{"compound": "gas-phase reaction NbF5(py) → NbF5 + pyridine", "system": "py: pyridine", "method": "a collision-limit estimate on CCSD(T)//PBE0-D3(BJ)", "remark": "not checked against measurements", "log10 of an upper bound on the high-pressure rate constant in s⁻¹ at 200 °C": 3.5, "log10 of an upper bound on the high-pressure rate constant in s⁻¹ at 300 °C": 6.1, "log10 of an upper bound on the high-pressure rate constant in s⁻¹ at 400 °C": 7.9}
{"compound": "RuAl(110) (clean surface)", "system": "surface Ru atom (bonded to H, 6 Al and 4 Ru; level with the adsorbate-free surface's top heavy atom; one of 2 alike) beside intact adsorbed ZrCp(NMe2)3, surface coverage 1.00 nm⁻²", "method": "r2SCAN ΔSCF on r2SCAN+rVV10 geometries", "remark": "its lab check passed, but had no case like this", "ruthenium 3d5/2 core-electron binding energy shift (ΔCEBE) from the same level in the substrate [eV]": -0.14, "Ru 3d5/2 XPS shift due to initial-state effects, measured from the substrate's own peak [eV]": -0.05, "final-state component of the Ru 3d5/2 CLS (referenced to the substrate line) [eV]": -0.09}
{"compound": "hydroxylated monoclinic ZrO₂(-111) with 4.5 bridging OH/nm²", "system": "reaction O-H* + HfCl4 → O-HfCl3* + HCl (first ligand exchange), 1.33 nm² surface cell", "method": "r2SCAN+rVV10", "remark": "a more strongly bound state lies off this path", "ZPE(TS) − ZPE(adsorbed state) [eV]": -0.03, "ZPE shift of the initial-state adsorption energy (before reaction) [eV]": 0.04}
{"compound": "the gas-phase dissociative ionization e⁻ + GeH2(SiH3) → GeH2 + SiH3⁺ + 2 e⁻", "method": "CCSD(T)//ωB97X-D3(BJ)", "remark": "not checked against measurements", "thermodynamic energy threshold E_thr at 0 K [eV]": 10.15}
{"compound": "polar orthorhombic (Pca21) HfO2 with Er on 6.25% of the cation sites and compensating vacancies on 1.56% of the O sites", "system": "stress-free, one quasi-random Hf30Er2O63 cell, single domain, axis 1 the long one and 3 along the polarization as counted from fluorite", "method": "r2SCAN+rVV10", "frozen-ion piezoelectric constant e33 [C/m2]": 0.58, "internal-strain contribution to the piezoelectric constant e33 [C/m2]": -1.91, "elastic constant C33 without internal-strain relaxation [GPa]": 444}
{"compound": "amorphous InGaZnO4 of low density (5.24 g/cm³)", "system": "Ga atom (with a share of the trapped electrons; neighbours O at 1.87, 1.89 and 1.92 Å; nearest metal Zn at 2.46 Å; 3.07 Å from the defect) at interstitial H (charge -1; as a hydroxyl; nearest metals Zn at 2.7 Å, In at 2.7 Å, Ga at 3.0 Å, Ga at 3.1 Å and In at 3.2 Å)", "method": "DFT (r2SCAN)", "remark": "a learned potential made the glass; metals trap two of the electrons, and in HSE06 such forms are almost never as stable as charge +1; includes a lasting rearrangement of the glass", "n_s(defect) − n_s(no defect) within the same atom's sphere": 0.06}
{"compound": "bare Si(100), with buckled dimers (p(2×2))", "system": "Zr atom (in Cl2Zr; bonded to 2 Cl, and to 3 Si of the surface) of reacted ZrCl4 (split into Cl2Zr (on Si) and 2 × Cl (on Si)), coverage 0.85 per nm²", "method": "r2SCAN on r2SCAN+rVV10 geometries", "remark": "other products may be lower; less sure, as electrons probably drifted into a level that the hole pulls down", "final-state Bader charge of Zr, including the core-hole charge [e]": 1.54, "adsorbate's uptake of Bader electrons in response to core ionisation (overstates the charge transfer)": 0.95}
{"compound": "sinoite (disilicon dinitride oxide)", "system": "vacancy-O pair (V_N–O_N), charge +1, spin 1/2, about C1 symmetry, nucleus: Si with 1 O at 1.62 Å and 2 N at 1.71 to 1.73 Å, 3.31 Å from the atom with the most spin", "method": "PBEsol on HSE06 geometries", "remark": "this charge is never the stable one", "spin-up minus spin-down electron count in the atom's Voronoi cell [electrons]": 0.150}